Calculated properties

WCl6 (R-3), at 3 GPa
functional: DD-RSH-CAM
computed direct band gap: 2.894 eV

antifluorite Mg2Ge, -1% biaxial strain in the (111) plane
functional: GGA-PBEsol
remark: doubtful: the gap is so narrow that the bands may be crossed or inverted
computed direct band gap: 1.100 eV
measured: unstrained Mg2Ge (antifluorite, Fm-3m): smallest direct gap = 1.64 eV (E0 transition at k = 0, tentative assignment, electroreflectance)

K5AgO2Se (P4/mmm), +2% uniaxial strain along [001]
functional: DFT-LDA
computed direct band gap: 1.450 eV

CaLa2GeO6 (R-3, No. 148)
functional: DD-r2SCANH
computed direct band gap: 7.377 eV

BeHg2ZnTe4 (R3m, No. 160)
functional: HSE
computed direct band gap: 0.934 eV

CuNCO (P21/m, No. 11), -0.75% biaxial strain in the (001) plane
functional: TPSSh
computed direct band gap: 3.972 eV

Li2CaPbCl6 (R3, No. 146), +1.5% uniaxial strain along [0001]
functional: r2SCAN+D3(BJ)
computed direct band gap: 4.713 eV

Ba2P2O7 (C2/m, No. 12)
functional: DFT-LDA
computed direct band gap: 4.792 eV